Computed values

baddeleyite-type hafnium oxide, Sr_Hf-N_O complex | HSE06 (remark: N_O–Sr_Hf(0) has rearranged away from the named sites; the host may rearrange around N_O–Sr_Hf(0)) | net spin moment (charge 0): 1 μB